Computed values

| Crystal | Symmetry | Case | Theory | Remark | Result |
|---|---|---|---|---|---|
| monoclinic ZrO₂ | - | pair made of zirconium-site calcium and zirconium-site silicon, charge -2, C1 symmetry, local vibrational mode: the highest of 3, mainly a stretch of O-Si | RPBE at r2SCAN's lattice | its lab check passed, but had no case like this | mode frequency (harmonic) 956 cm⁻¹ |
| α-cristobalite SiO2(101) with 4.9 single silanols per nm² | - | band of the bend of CH bonded to two C and Ru (mixed with the Si-O stretch of OH bonded to Ru and Si; the 5th highest in wavenumber of 5 such; 7 modes per cell) at the reacting site before the step O-Ru(C5H5)* + HCOOH → O-Ru(O2CH)* + CpH (earlier: RuCp2 binds at O-H and loses Cp as CpH), 1.6 nm² cell | rev-vdW-DF2 | such values missed their lab check in r2SCAN+rVV10 | ω_harm (intensity-weighted mean) 825 cm⁻¹ |
| β-Si₃N₄(0001) (NH₂: 6.0 nm⁻², NH: 6.0 nm⁻²) | - | band of the Ru-N stretch of NH bonded to Ru and Si (mixed with the skeletal bend at Si bonded to four N; one mode per cell) at the reacting site after the step N-H* + Ru(EtCp)(dmpd) → N-Ru(EtCp)* + Hdmpd (dmpd = 2,4-dimethylpentadienyl), A_cell = 1.5 nm² | DFT (PBEsol) | such values missed their lab check in r2SCAN+rVV10; the product may have lower forms; less sure, as it couples to atoms that were held | harmonic normal-mode frequency 652 cm⁻¹ |
| otherwise H-covered Ge(110) | - | band of the wag of BH2 bonded to two Ge (one mode per cell) at the reacting site after the step B2H6(g) → BH3* + BH3(g) (at two bonded surface atoms (bare Ge and bare Ge)), 1.4 nm² cell | r2SCAN+rVV10 | the product may have lower forms | harmonic normal-mode frequency 705 cm⁻¹; harmonic wavenumber after deuteration (H → D) 528 cm⁻¹ |
| bare Mo(110) | - | band of the O-C stretch of CH3 bonded to O (one mode per cell) at the reacting site before the step OMe* → H2C=O* + H* (earlier: OMe is adsorbed alone), 1.1 nm² cell | DFT (PBEsol) | such values missed their lab check in r2SCAN+rVV10 | harmonic normal-mode frequency 1007 cm⁻¹ |
| zincblende GaAs | - | pair made of antisite arsenic on the gallium sublattice and arsenic-site carbon, charge +1, C3v symmetry, local vibrational mode: the highest of 2, 2-fold degenerate | HSE06 at r2SCAN's lattice | - | harmonic wavenumber for a supercell of 64 lattice sites with single-k-point sampling 536 cm⁻¹ |
| H-terminated Si(110) (apart from the reaction site) | - | band of the Si-H stretch of SiH2 bonded to Ge and Si (2 modes per cell) at the reacting site after the step Si2H6(g) → Si2H5* + H* (at two bonded surface atoms (bare Si and bare Ge)), A_cell = 1.3 nm² | rev-vdW-DF2 | the product may have lower forms | ω_harm (intensity-weighted mean) 2101 cm⁻¹ |
| adsorbate-free Ru(0001) | - | band of the symmetric Ru-C stretch of CH3 bonded to three Ru (one mode per cell) at the reacting site after the step AlMe2(OiPr) → AlMe(OiPr)* + Me*, A_cell = 1.0 nm² | rev-vdW-DF2 | such values missed their lab check in r2SCAN+rVV10; the product may have lower forms | harmonic normal-mode frequency 392 cm⁻¹ |
| (0001)-oriented α-Al₂O₃ with a hydroxylated surface (15.3 bridging OH sites/nm²) | - | band of the scissor of CH2 bonded to two C (mixed with the bend of CH bonded to two C and Ru; 2 modes per cell) at the reacting site after the step Ru(chd)(CO)3 → Ru(chd)(CO)2* + CO (chd = 1,3-cyclohexadiene), A_cell = 1.4 nm² | DFT (PBEsol) | such values missed their lab check in r2SCAN+rVV10; the product may have lower forms | ω_harm (intensity-weighted mean) 1437 cm⁻¹ |
| hydroxylated MgO(111), with 13.1 bridging OH per nm² | - | band of the O-H stretch of hydrogen-bonded OH bonded to three Mg (the higher in wavenumber of 2 such; one mode per cell) at the reacting site after the step O-H* + Hf(NMe2)4 → O-Hf(NMe2)3* + HNMe2, 0.9 nm² cell | r2SCAN+rVV10 | such values missed their lab check in r2SCAN+rVV10; the product may have lower forms | harmonic normal-mode frequency 3622 cm⁻¹; harmonic wavenumber after deuteration (H → D) 2639 cm⁻¹ |
| amorphous InGaZnO4 with 6.9 OH per nm² | - | band of the bend of OH bonded to Ga and In (the lower in wavenumber of 2 such; one mode per cell) at the reacting site after the step O-H* + HfCl4 → O-HfCl3* + HCl, 1.2 nm² cell | r2SCAN+rVV10 | such values missed their lab check in r2SCAN+rVV10; one small patch, and a learned potential made the glass; the product may have lower forms | harmonic normal-mode frequency 851 cm⁻¹ |
| adsorbate-free Al(111) | - | band of the rock of CH3 bonded to Si (mixed with the antisymmetric Si-C stretch of CH3 bonded to Si; the 2nd highest in wavenumber of 3 such; 2 modes per cell) at the reacting site before the step SiMe3* → SiMe2* + Me* (earlier: SiMe3(NMe2) dissociates at its bond to NMe2), A_cell = 1.1 nm² | r2SCAN+rVV10 | such values missed their lab check in r2SCAN+rVV10 | ω_harm (intensity-weighted mean) 725 cm⁻¹ |
| rhombohedral AlLaO₃ | R-3c | pair made of aluminum-site magnesium and the hydrogen interstitial, charge -2, C1 symmetry, local vibrational mode: the 3rd highest of 3 | r2SCAN meta-GGA | may depend on the cell's size and k-points | mode frequency (harmonic) 1114 cm⁻¹; wavenumber ν̃ in the harmonic approximation for ²H on the defect's H site 824 cm⁻¹ |
| HfO2 | Pca21 | N on O's site, charge +3, at a 3-fold site of O, C1 symmetry, local vibrational mode: the highest of 2, mainly a stretch of O-N | HSE06 at r2SCAN's lattice | its lab check passed, but had no case like this | mode frequency (harmonic) 995 cm⁻¹ |
| bare W(110) | - | band of the antisymmetric Mo-C stretch of C bonded to Mo and O (mixed with the skeletal bend at C bonded to Mo and O; 2 modes per cell) at the reacting site after the step Mo(CO)6 → Mo(CO)5* + CO*, 1.1 nm² cell | DFT (PBEsol) | such values missed their lab check in r2SCAN+rVV10; the product may have lower forms | ω_harm (intensity-weighted mean) 395 cm⁻¹ |
| bare beta-Ga₂O₃ (010) | - | band of the antisymmetric C-H stretch of CH3 bonded to N (the higher in wavenumber of 2 such; 2 modes per cell) at the reacting site after the step SiMe3(NMe2) → SiMe3* + NMe2*, A_cell = 1.4 nm² | r2SCAN+rVV10 | such values missed their lab check in r2SCAN+rVV10; the product may have lower forms | ω_harm (intensity-weighted mean) 3138 cm⁻¹; band position with Morse anharmonic correction 3008 cm⁻¹; harmonic wavenumber after deuteration (H → D) 2328 cm⁻¹ |